Simulation summary

| Crystal | Symmetry | Case | observed | Theory | Remark | Result |
|---|---|---|---|---|---|---|
| NbTi3Si4 | Pmmm | +1% biaxial strain in the (001) plane | - | GGA-PBEsol | - | density of states within about 0.2 eV of the Fermi level 0.610 states/eV per atom; energy relative to the unstrained cell 1.346 meV/atom; mean in-plane stress, positive in tension 1.553 GPa |
| Ca2CuO2Cl2 | I4/mmm | - | - | r²SCAN | - | density of states within about 0.2 eV of the Fermi level 0.119 states/eV per atom |
| Mn | Im-3m | at 3 GPa | Mn (α (A12), I-43m) at ambient pressure: ordered moment 0.5 μB (for Mn, 24g2 site) | SCAN | - | density of states within about 0.2 eV of the Fermi level 1.639 states/eV per atom; mean Fermi velocity 2.994 10⁵ m/s; spin polarisation near the Fermi level 58.91 %; largest spin moment on one atom 0.873 μB |
| Au3Sn | P-6m2 | at 7.5 GPa | - | AM05 | - | density of states within about 0.2 eV of the Fermi level 0.308 states/eV per atom; mean Fermi velocity 11.39 10⁵ m/s |
| HfTaNb2C4 | Cmmm | at 3 GPa | - | GGA-PBE | - | density of states within about 0.2 eV of the Fermi level 0.328 states/eV per atom |
| KLaNb2O6 | P4/mmm | - | - | vdW-DF2 | - | density of states within about 0.2 eV of the Fermi level 0.309 states/eV per atom |
| Sc3CoC4 | Immm | - | - | LDA | - | density of states within about 0.2 eV of the Fermi level 0.379 states/eV per atom |
| CsCl-type MgAg | - | - | C11 83.8 GPa (beta', single crystal, 300 K), C12 56 GPa (B2, single crystal, 298 K) | PW91 | - | density of states within about 0.2 eV of the Fermi level 0.294 states/eV per atom; mean Fermi velocity 12.81 10⁵ m/s; shear modulus (Hill average) 27.38 GPa; Young's modulus (Hill average) 72.00 GPa; elastic constant C11 80.17 GPa; elastic constant C12 57.06 GPa |
| NbTiIr4 | F-43m | on the lattice of ZrTiIr4 | - | GGA-PBE | - | density of states within about 0.2 eV of the Fermi level 1.355 states/eV per atom |
| W3GeSi5 | Imm2 | - | - | WC | doubtful | density of states within about 0.2 eV of the Fermi level 0.105 states/eV per atom |
| Ga2SeTe2 | - | nanosheet, on the lattice of Sc2SeTe2 | - | LDA | - | density of states within about 0.2 eV of the Fermi level 0.442 states/eV per atom |
| Nb5CN4 | R-3m | at 6 GPa | - | AM05 | - | density of states within about 0.2 eV of the Fermi level 0.414 states/eV per atom |
| FePtAs | P-62m | -3.6% biaxial strain in the (0001) plane | - | GGA-PBE | - | density of states within about 0.2 eV of the Fermi level 1.175 states/eV per atom; spin polarisation near the Fermi level -57.52 %; largest spin moment on one atom 2.592 μB; mean in-plane stress, positive in tension -2.273 GPa |
| Mo2Ni | Fm-3m | - | - | MS2 | - | density of states within about 0.2 eV of the Fermi level 1.169 states/eV per atom |
| CoAs2 | Pnnm | - | - | r²SCAN | - | density of states within about 0.2 eV of the Fermi level 0.271 states/eV per atom |
| BiAlPAs | Pmm2 | at 1 GPa | - | GGA-PBEsol | doubtful | density of states within about 0.2 eV of the Fermi level 0.190 states/eV per atom |